Computed values

isotropic Eliashberg theory in r2SCAN run on tetragonal Mg₂TiIn₄ intermetallic [No. 139] finished: superconducting transition temperature from isotropic Eliashberg theory = 0.0 K
isotropic Eliashberg theory in r2SCAN run on orthorhombic Ca₃Al₂GeAs [No. 44], spin-orbit: if heavy finished: superconducting transition temperature from isotropic Eliashberg theory = 5.6 K